Computed values

- monoclinic CuAs2 in P21/c, no. 14, (100) facet, outermost layer Cu, subsurface As: DFT (r2SCAN) change in distance of the outermost Cu atoms from the slab midplane on relaxation -0.34 Å
- tetragonal Li2CaGeO4 in I-42m, no. 121, antisite calcium on the lithium sublattice (CaLi), at the chemical potential limit most favorable to the defect: r²SCAN with HSE06 band edges defect formation energy ΔH_D,q (q = +1, E_F = E_V) -1.91 eV, defect formation energy ΔH_D,q (q = -1, E_F = E_V) 8.41 eV
- orthorhombic ZrSe3 in Cmcm, no. 63, (130) facet, outermost layer Se, subsurface Se and ZrSe, from the bulk band edges: r²SCAN+rVV10 ionization potential 5.43 eV
- tetragonal UNi2B2C in I4/mmm, no. 139, (101) facet, outermost layer a half-occupied layer of U, subsurface Ni: DFT (r2SCAN) change in distance of the outermost U atoms from the slab midplane on relaxation -0.16 Å
- tetragonal ZnIn2SnP4 in I-42m, no. 121, antisite zinc on the indium sublattice (ZnIn), at the chemical potential limit most favorable to the defect: r²SCAN with HSE06 band edges formation energy ΔE_f with the Fermi level at the center of the bandgap 0.18 eV
- α-Al2O3, carbon-chlorine pair (CAl–ClO): PBE0 (remark: C_Al–Cl_O(-3) has rearranged away from the named sites; C_Al–Cl_O(-4) can rearrange into a lower defect; C_Al–Cl_O(-4) has rearranged away from the named sites; C_Al–Cl_O(-4) may not be converged; C_Al–Cl_O can rearrange into a lower defect) (−3/−4) level relative to the valence band maximum 7.10 eV
- monoclinic CaAlTaO5 in C2/c, no. 15, titanium replacing tantalum (TiTa): r²SCAN with HSE06 band edges (remark: further charges may be stable) emission linewidth at 300 K for electron capture by the 0 charge state 0.76 eV
- monoclinic Mg2Sn2As3P in C2, no. 5, (100) facet, outermost layer a half-occupied layer of As, subsurface MgSn, from the bulk band edges: hybrid DFT (HSE06) electron affinity χ 4.11 eV